Computed values

- europium ruthenium arsenide (EuRu$_2$As$_2$) [No. 139]: DFT (r2SCAN) rms displacement at 298 K (Eu, c) 0.092 Å, rms displacement at 298 K (Eu, perpendicular to c) 0.097 Å, rms displacement at 298 K (Ru, c) 0.107 Å, rms displacement at 298 K (Ru, perpendicular to c) 0.062 Å, rms displacement at 298 K (As, c) 0.091 Å, rms displacement at 298 K (As, perpendicular to c) 0.075 Å
- Nd$_4$N$_2$Te$_3$ [No. 62]: r2SCAN+rVV10 rms displacement at 298 K (Nd, a) 0.091 Å, rms displacement at 298 K (Nd, b) 0.092 Å, rms displacement at 298 K (Nd, c) 0.091 Å, rms displacement at 298 K (N, a) 0.097 Å, rms displacement at 298 K (N, b) 0.085 Å, rms displacement at 298 K (N, c) 0.096 Å
- Ba$_3$MgSb$_2$O$_9$ [No. 194]: DFT (r2SCAN) rms displacement at 298 K (O, c) 0.093 Å, rms displacement at 298 K (O, perpendicular to c) 0.094 Å
- BaCaGe [Pnma]: DFT (r2SCAN) rms displacement at 298 K (Ba, a) 0.126 Å, rms displacement at 298 K (Ba, b) 0.131 Å, rms displacement at 298 K (Ba, c) 0.129 Å, rms displacement at 298 K (Ca, a) 0.115 Å, rms displacement at 298 K (Ca, b) 0.112 Å, rms displacement at 298 K (Ca, c) 0.119 Å
- Cs3BP2 [C2/c]: r2SCAN+rVV10 rms displacement at 298 K (Cs, a) 0.189 Å, rms displacement at 298 K (Cs, b) 0.167 Å, rms displacement at 298 K (Cs, c) 0.181 Å, rms displacement at 298 K (B, a) 0.141 Å, rms displacement at 298 K (B, b) 0.143 Å, rms displacement at 298 K (B, c) 0.139 Å
- Y-Cu-In compound YCuIn [No. 189]: DFT (r2SCAN) rms displacement at 298 K (Y, c) 0.085 Å, rms displacement at 298 K (Y, perpendicular to c) 0.086 Å, rms displacement at 298 K (Cu, c) 0.108 Å, rms displacement at 298 K (Cu, perpendicular to c) 0.092 Å, rms displacement at 298 K (In, c) 0.095 Å, rms displacement at 298 K (In, perpendicular to c) 0.084 Å
- Y2HfO5 [Pnma]: DFT (r2SCAN) rms displacement at 298 K (Y, a) 0.091 Å, rms displacement at 298 K (Y, b) 0.070 Å, rms displacement at 298 K (Y, c) 0.080 Å, rms displacement at 298 K (Hf, a) 0.063 Å, rms displacement at 298 K (Hf, b) 0.053 Å, rms displacement at 298 K (Hf, c) 0.062 Å
- rubidium indium sulfide (RbInS$_2$) [No. 140]: r2SCAN+rVV10 rms displacement at 298 K (Rb, c) 0.116 Å, rms displacement at 298 K (Rb, perpendicular to c) 0.147 Å, rms displacement at 298 K (In, c) 0.089 Å, rms displacement at 298 K (In, perpendicular to c) 0.134 Å, rms displacement at 298 K (S, c) 0.106 Å, rms displacement at 298 K (S, perpendicular to c) 0.129 Å
- Sc$_3$GeS$_2$ [No. 71]: DFT (r2SCAN) rms displacement at 298 K (Sc, a) 0.080 Å, rms displacement at 298 K (Sc, b) 0.079 Å, rms displacement at 298 K (Sc, c) 0.080 Å, rms displacement at 298 K (Ge, a) 0.072 Å, rms displacement at 298 K (Ge, b) 0.068 Å, rms displacement at 298 K (Ge, c) 0.070 Å
- Cs4FeO3 [P-1]: r2SCAN+U+rVV10 rms displacement at 298 K (Cs, a) 0.150 Å, rms displacement at 298 K (Cs, b) 0.145 Å, rms displacement at 298 K (Cs, c) 0.153 Å, rms displacement at 298 K (Fe, a) 0.118 Å, rms displacement at 298 K (Fe, b) 0.122 Å, rms displacement at 298 K (Fe, c) 0.117 Å
- Cu2CdSnTe3Se [Cm]: r2SCAN+rVV10 rms displacement at 298 K (Cu, a) 0.140 Å, rms displacement at 298 K (Cu, b) 0.139 Å, rms displacement at 298 K (Cu, c) 0.148 Å, rms displacement at 298 K (Cd, a) 0.140 Å, rms displacement at 298 K (Cd, b) 0.137 Å, rms displacement at 298 K (Cd, c) 0.142 Å
- magnesium zinc oxide (Mg$_2$ZnO$_3$) [No. 164]: DFT (r2SCAN) rms displacement at 298 K (Mg, c) 0.066 Å, rms displacement at 298 K (Mg, perpendicular to c) 0.065 Å, rms displacement at 298 K (Zn, c) 0.069 Å, rms displacement at 298 K (Zn, perpendicular to c) 0.072 Å, rms displacement at 298 K (O, c) 0.067 Å, rms displacement at 298 K (O, perpendicular to c) 0.067 Å
- Co2Si-type dinickel germanide: DFT (r2SCAN) rms displacement at 298 K (Ni, a) 0.091 Å, rms displacement at 298 K (Ni, b) 0.083 Å, rms displacement at 298 K (Ni, c) 0.083 Å, rms displacement at 298 K (Ge, a) 0.094 Å, rms displacement at 298 K (Ge, b) 0.071 Å, rms displacement at 298 K (Ge, c) 0.076 Å
- strontium manganese rhodium oxide (SrMnRhO$_6$) [No. 149]: DFT (r2SCAN) rms displacement at 298 K (Sr, c) 0.074 Å, rms displacement at 298 K (Sr, perpendicular to c) 0.097 Å, rms displacement at 298 K (Mn, c) 0.084 Å, rms displacement at 298 K (Mn, perpendicular to c) 0.065 Å, rms displacement at 298 K (Rh, c) 0.079 Å, rms displacement at 298 K (Rh, perpendicular to c) 0.061 Å
- α-scandium: DFT (r2SCAN) rms displacement at 298 K (Sc, c) 0.094 Å, rms displacement at 298 K (Sc, perpendicular to c) 0.090 Å
- BaGaAlS4 [P4/nbm]: r2SCAN+rVV10 rms displacement at 298 K (Ba, c) 0.139 Å, rms displacement at 298 K (Ba, perpendicular to c) 0.102 Å, rms displacement at 298 K (Ga, c) 0.078 Å, rms displacement at 298 K (Ga, perpendicular to c) 0.114 Å, rms displacement at 298 K (Al, c) 0.085 Å, rms displacement at 298 K (Al, perpendicular to c) 0.107 Å